| Formula | Symmetry | Functional | Result |
|---|---|---|---|
| Zn2NiMn | I4/mmm | DFT-r2SCAN | size of the Ni NMR quadrupolar coupling CQ 16.8 MHz; highest nuclear quadrupole resonance frequency of nickel 8.41 MHz; electric field gradient (EFG) Vzz at zinc nuclei -2.37 ×10²¹ V/m²; (Vxx − Vyy)/Vzz at the Zn site 0.00; size of the Zn NMR quadrupolar coupling CQ 6.99 MHz; highest nuclear quadrupole resonance frequency of zinc 2.10 MHz |
| Pd8Nb2Ta | C2/m | DFT-r2SCAN | size of the Nb NMR quadrupolar coupling CQ 14.7 MHz; highest nuclear quadrupole resonance frequency of niobium 2.44 MHz |